Calculated properties

Task: estimate the DFT (r2SCAN) result for P substituting for W at the coincidence interface of tetragonal WSi2(110) with Si-terminated 3C-SiC(111) (substituting for W 2.7 Å from the interface plane, one solute atom per 0.71 nm², matched at 4:9 surface cells, rotated by 0.2°, SiC strained by -1.7% and -2.5%) (remark: not checked against measurements; an idealized interface, with no sites tried inside the SiC).
Answer: solute binding energy relative to a substitutional site in bulk WSi2, negative if bound -1.59 eV

Q: What does DFT (r2SCAN) give for substitutional Cl on W sites at the WSi2(110)/TiN(111) interface (tetragonal WSi2, Ti-terminated TiN) (area per solute 0.71 nm², supercell with 4:9 surface cells, rotation angle 0.2°, in-plane strains in TiN of 1.2% and 0.4%) (remark: not checked against measurements; an idealized interface, with no sites tried inside the TiN)?
A: The segregation energy at the most stable site, relative to a substitutional site in bulk WSi2 (negative = favorable segregation) is -3.44 eV.

Q: What does DFT (r2SCAN) give for Sb substituting for Si at the (211) twin boundary in C11b WSi2 (substituting for Si 2.0 Å from the boundary plane, one solute atom per 0.85 nm²) (remark: not checked against measurements)?
A: The solute binding energy relative to a substitutional site in bulk WSi2, negative if bound is 0.02 eV.